{"compound": "GaAl3P2Sb2", "space_group": "P-4m2, no. 115", "method": "PET-OMat-S (machine-learned potential)", "bulk elastic modulus [GPa]": 61}
{"compound": "Fr2CdTe2", "space_group": "Ibam, no. 72", "system": "on the lattice of Fr2ZnTe2", "method": "DD-PBE0", "calculated E_gap [eV]": 2.9}
{"compound": "hexagonal La2O3", "system": "+1.5% uniaxial strain along [1-100]", "measured": "unstrained La2O3 (P-3m1): static permittivity 30 (approximate)", "method": "r²SCAN", "static dielectric constant ε0": 26}
{"compound": "YTlTeS", "space_group": "C2/m, no. 12", "method": "PET-OMAD-S (machine-learned potential)", "shear sound speed (polycrystalline) [km s⁻¹]": 1.853, "Debye temperature from elastic constants [K]": 200.8}
{"compound": "CuV2O6", "space_group": "P-1, no. 2", "system": "+1% uniaxial strain along [001]", "method": "PBEsol", "remark": "without LO-TO splitting", "top zone-centre optical mode [cm⁻¹]": 946}
{"compound": "PbZnSe2", "space_group": "P63mc, no. 186", "method": "r²SCAN", "hole effective mass (harmonic mean over directions) [m_e]": 0.483}
{"compound": "MgBiO3", "space_group": "R-3, no. 148", "system": "+2% biaxial strain in the (10-10) plane", "method": "HSE06", "calculated direct gap Eg,dir [eV]": 2.135, "energy relative to the unstrained structure [meV per atom]": 8.410, "mean in-plane normal stress in the tension-positive convention [GPa]": 4.973}
{"compound": "Mn2GaSi", "space_group": "P4/mmm, no. 123", "system": "on the lattice of Mn2AlSi", "method": "PBEsol", "magnetic moment per atom [μ_B/atom]": 0.6}
{"compound": "Ga3PAs2", "space_group": "P3m1, no. 156", "method": "r²SCAN", "remark": "without LO-TO splitting", "top zone-centre optical mode [cm⁻¹]": 361}
{"compound": "CdHgZn2Te4", "space_group": "P3m1, no. 156", "method": "PBEsol", "minimum optical phonon frequency ω_min at the Γ point (imaginary modes negative) [cm⁻¹]": 20.14}
{"compound": "MgCuO2", "space_group": "Cmme, no. 67", "method": "HSE06", "density of states within about 0.4 eV of the Fermi energy [states/eV per atom]": 0.174}
{"compound": "Ti2InN", "space_group": "R3m, no. 160", "system": "on the lattice of Hf2InN", "method": "r²SCAN", "average nearest-neighbor distance [Å]": 2.414, "mean Ti-site bond distance (CN = 3) [Å]": 2.146}
{"compound": "CaPd2Sn", "space_group": "R-3m, no. 166", "system": "+4.5% uniaxial strain along [1-100]", "method": "r²SCAN", "average Poisson strain [%]": -1.797}
{"compound": "W2Nb3C5", "space_group": "P-6m2", "method": "LDA", "density of states within about 0.2 eV of the Fermi energy [states/eV per atom]": 0.520}
{"compound": "SnPbF2Br2", "space_group": "Pm, no. 6", "method": "HSE06", "remark": "doubtful: it includes the strain energy of another functional's geometry", "mixing energy relative to SnFBr and PbFBr in the P21/m structure [meV per atom]": 0.265}
{"compound": "Ba2ZrFeO6", "space_group": "Fm-3m, no. 225", "method": "HSE06", "magnetic moment per atom [μ_B/atom]": 0.4}
{"compound": "Hf2RuRh", "space_group": "Fm-3m, no. 225", "method": "r²SCAN", "ρ [g/cm3]": 13.67, "average nearest-neighbor distance [Å]": 2.807, "unit cell dimension a [Å]": 6.483, "mean Rh-site bond distance (CN = 8) [Å]": 2.807}
{"compound": "MnFe2Ga3", "space_group": "Cmmm", "method": "HSE06", "atomic volume [Å³ per atom]": 14}
{"compound": "CuGePS", "space_group": "R3m, no. 160", "method": "HSEsol", "calculated E_gap [eV]": 0.6}
{"compound": "Cd4SSe2Te", "space_group": "P-4m2, no. 115", "method": "PET-MAD-S 1.6 (machine-learned potential)", "enthalpy of formation [eV atom⁻¹]": -0.7}
{"compound": "TiNbSe4", "space_group": "P2/m, no. 10", "system": "+2% biaxial strain in the (001) plane, other dimensions held", "method": "HSE06+D3(BJ)", "calculated E_gap [eV]": 0.0}
{"compound": "Pt8NiPd", "space_group": "P4/m", "method": "HSE06", "calculated E_gap [eV]": 0.0}
{"compound": "BaCaBeSb2", "space_group": "Cmc21", "system": "at 1 GPa", "method": "r²SCAN", "remark": "without LO-TO splitting", "top zone-centre optical mode [cm⁻¹]": 369}
{"compound": "CdZnSSe", "space_group": "P-4m2, no. 115", "method": "PET-OMat-S (machine-learned potential)", "enthalpy of formation [eV atom⁻¹]": -0.7}